## orthorhombic CrB, +2.25% shear strain between [001] and [010]
AM05 results
electronic density of states near the Fermi level (within about 0.2 eV): 0.670 states/eV per atom
Fermi-surface average of v_F: 3.386 10⁵ m/s
strain energy per atom: 3.027 meV per atom
shear stress σ_s: 5.327 GPa